Simulation summary

Within r²SCAN, MgGaAlSeSTe2 [P1] (+0.5% biaxial strain in the (010) plane) (remark: doubtful: two programs disagree under PBEsol) is found to have a shortest distance from Ga to its first shell of neighbours of 2.326 Å.
Al2GaN4Sc [#6] was studied in r²SCAN, where its shortest distance from Ga to its first shell of neighbours equals 1.943 Å and its longest distance from Ga to its first shell of neighbours equals 1.998 Å.
Al2B2GaP5 [#8] was studied in HSE, where its shortest distance from Ga to its first shell of neighbours equals 2.303 Å and its longest distance from Ga to its first shell of neighbours equals 2.349 Å.
Within HSE, InGa3P3Sb [Pm] is found to have a shortest distance from Ga to its first shell of neighbours of 2.355 Å and a longest distance from Ga to its first shell of neighbours of 2.590 Å.
Al3Ga3InP4Sb3 [#8] was studied in HSE, where its shortest distance from Ga to its first shell of neighbours equals 2.375 Å and its longest distance from Ga to its first shell of neighbours equals 2.654 Å.
Within r²SCAN, V10InGa [C2/m] is found to have a shortest distance from Ga to its first shell of neighbours of 2.679 Å and a longest distance from Ga to its first shell of neighbours of 3.097 Å.
Ga4O7Sr [#15] was studied in r²SCAN, where its shortest distance from Ga to its first shell of neighbours equals 1.798 Å and its longest distance from Ga to its first shell of neighbours equals 1.888 Å.
In3GaSeS3 [Pm] was studied in HSE, where its shortest distance from Ga to its first shell of neighbours equals 2.330 Å and its longest distance from Ga to its first shell of neighbours equals 2.675 Å.